Simulation summary

Calculations on CuMoPd₂ (space group P4/mmm) with r²SCAN yield an average Bader volume of Mo of 13.8 Å3, an average Bader volume of Pd of 15.6 Å3 and an average Bader volume of Cu of 11.4 Å3.
With r²SCAN, we obtain for In₆Mg₆Sr (space group Immm) an average Bader volume of Sr of 21.5 Å3, an average Bader volume of Mg of 8.5 Å3 and an average Bader volume of In of 41.2 Å3.
With r2SCAN+rVV10, we obtain for Ba₂PuS₆Y (space group P2₁/c) an average Bader volume of Ba of 27.1 Å3, an average Bader volume of Y of 14.2 Å3, an average Bader volume of Pu of 17.4 Å3 and an average Bader volume of S of 30.8 Å3.
With r²SCAN, we obtain for Mg4ZnIn7 (space group P-3m1) an average Bader volume of Mg of 8.7 Å3, an average Bader volume of Zn of 18.3 Å3 and an average Bader volume of In of 32.2 Å3.
With r²SCAN, we obtain for Nd3CuSnS7 (space group P63) an average Bader volume of Nd of 19.0 Å3, an average Bader volume of Cu of 13.7 Å3, an average Bader volume of Sn of 16.5 Å3 and an average Bader volume of S of 26.7 Å3.
Calculations on CsI₅LiY (space group C2/c) with r2SCAN+rVV10 yield an average Bader volume of Cs of 41.2 Å3, an average Bader volume of Li of 4.3 Å3, an average Bader volume of Y of 15.9 Å3 and an average Bader volume of I of 56.2 Å3.
Calculations on NiPt₃W (space group C2/c) with r²SCAN yield an average Bader volume of W of 12.8 Å3, an average Bader volume of Ni of 10.5 Å3 and an average Bader volume of Pt of 16.2 Å3.
With r²SCAN, we obtain for IrPd₂Y₅ (space group Pbam) an average Bader volume of Y of 17.9 Å3, an average Bader volume of Ir of 38.8 Å3 and an average Bader volume of Pd of 36.0 Å3.
Calculations on CeCs₂Fe₂O₆ (space group R-3m) with r2SCAN+U yield an average Bader volume of Cs of 33.0 Å3, an average Bader volume of Ce of 15.9 Å3, an average Bader volume of Fe of 13.1 Å3 and an average Bader volume of O of 17.7 Å3.
With r²SCAN, we obtain for Hf4In5Al2 (space group P2/m) an average Bader volume of Hf of 17.8 Å3, an average Bader volume of In of 24.2 Å3 and an average Bader volume of Al of 17.9 Å3.
With r2SCAN+rVV10, we obtain for Cu₂HgSe₂SnTe₂ (space group C2) an average Bader volume of Cu of 16.2 Å3, an average Bader volume of Hg of 27.7 Å3, an average Bader volume of Sn of 24.4 Å3, an average Bader volume of Te of 35.9 Å3 and an average Bader volume of Se of 29.5 Å3.
With r²SCAN, we obtain for Ga₄Ir₅Mn (space group P4/mmm) an average Bader volume of Mn of 9.5 Å3, an average Bader volume of Ir of 18.1 Å3 and an average Bader volume of Ga of 9.7 Å3.
Calculations on Ac₆S₁₂U (space group R-3) with r2SCAN+rVV10 yield an average Bader volume of Ac of 25.0 Å3, an average Bader volume of U of 17.7 Å3 and an average Bader volume of S of 33.0 Å3.
Calculations on BaRb₂S₄Zn₂ (space group C2/m) with r2SCAN+rVV10 yield an average Bader volume of Rb of 28.5 Å3, an average Bader volume of Ba of 26.3 Å3, an average Bader volume of Zn of 13.6 Å3 and an average Bader volume of S of 33.7 Å3.
Calculations on Ti2Co5SiB2 (space group P4/mbm) with r²SCAN yield an average Bader volume of Ti of 9.0 Å3, an average Bader volume of Co of 11.4 Å3, an average Bader volume of Si of 11.6 Å3 and an average Bader volume of B of 7.8 Å3.
With r2SCAN+rVV10, we obtain for Ba₂IrNZn (space group P4/mmm) an average Bader volume of Ba of 26.7 Å3, an average Bader volume of Ir of 28.5 Å3, an average Bader volume of Zn of 30.6 Å3 and an average Bader volume of N of 12.2 Å3.
With r²SCAN, we obtain for Sr3Sn4 (space group Immm) an average Bader volume of Sr of 22.6 Å3 and an average Bader volume of Sn of 43.3 Å3.
Calculations on C7H18Br2N4OPdS (space group P-1) with r2SCAN+rVV10 yield an average Bader volume of Br of 36.2 Å3.
Calculations on Er₃Ge₃Ru₂ (space group Cmcm) with r²SCAN yield an average Bader volume of Er of 16.4 Å3, an average Bader volume of Ru of 21.5 Å3 and an average Bader volume of Ge of 21.1 Å3.
Calculations on C₁₅H₁₀F₃NO₂ (space group P2₁) with r2SCAN+rVV10 yield an average Bader volume of C of 9.6 Å3, an average Bader volume of H of 5.9 Å3, an average Bader volume of O of 13.7 Å3, an average Bader volume of N of 10.7 Å3 and an average Bader volume of F of 14.9 Å3.
Calculations on Cs2OsP2 (space group Ibam) with r2SCAN+rVV10 yield an average Bader volume of Cs of 38.4 Å3, an average Bader volume of Os of 21.1 Å3 and an average Bader volume of P of 30.9 Å3.
With r²SCAN, we obtain for CuLa₃Ni₈ (space group R3m) an average Bader volume of La of 18.9 Å3, an average Bader volume of Ni of 13.7 Å3 and an average Bader volume of Cu of 14.6 Å3.
With r²SCAN, we obtain for Mg2NbPd8 (space group C2/m) an average Bader volume of Mg of 5.5 Å3, an average Bader volume of Nb of 12.7 Å3 and an average Bader volume of Pd of 18.1 Å3.
Calculations on Pa₂CmO₆ (space group P-3m1) with r²SCAN yield an average Bader volume of Pa of 15.7 Å3, a ⟨V_Bader⟩(Cm) of 16.5 Å3 and an average Bader volume of O of 12.6 Å3.
With r²SCAN, we obtain for Ag₃Au₆Ti (space group P2₁/m) an average Bader volume of Ti of 10.3 Å3, an average Bader volume of Ag of 15.9 Å3 and an average Bader volume of Au of 19.2 Å3.
With r2SCAN+U, we obtain for FeVO4 (space group Imma) an average Bader volume of Fe of 7.5 Å3, an average Bader volume of V of 6.7 Å3 and an average Bader volume of O of 12.2 Å3.
Calculations on KPo₂Rb₃ (space group P-4m2) with r2SCAN+rVV10 yield an average Bader volume of Rb of 33.9 Å3, an average Bader volume of K of 27.2 Å3 and an average Bader volume of Po of 76.9 Å3.
Calculations on C2H5IN6PbS (space group P21/c) with r2SCAN+rVV10 yield an average Bader volume of Pb of 24.7 Å3, an average Bader volume of C of 6.0 Å3, an average Bader volume of N of 13.2 Å3, an average Bader volume of H of 3.8 Å3, an average Bader volume of S of 30.5 Å3 and an average Bader volume of I of 51.4 Å3.
With r²SCAN, we obtain for B₁₀Nd₂Ni (space group Pbam) an average Bader volume of Nd of 17.1 Å3, an average Bader volume of Ni of 11.2 Å3 and an average Bader volume of B of 8.7 Å3.
Calculations on AgBi₃In₁₂ (space group P4/mmm) with r²SCAN yield an average Bader volume of Ag of 22.1 Å3, an average Bader volume of In of 26.1 Å3 and an average Bader volume of Bi of 33.9 Å3.
With r²SCAN, we obtain for CaAg6Ge2 (space group P4/mmm) an average Bader volume of Ca of 14.6 Å3, an average Bader volume of Ag of 18.8 Å3 and an average Bader volume of Ge of 22.1 Å3.
Calculations on CaLaRh2N2 (space group P-4m2) with r²SCAN yield an average Bader volume of Ca of 12.8 Å3, an average Bader volume of La of 20.2 Å3, an average Bader volume of Rh of 22.7 Å3 and an average Bader volume of N of 12.3 Å3.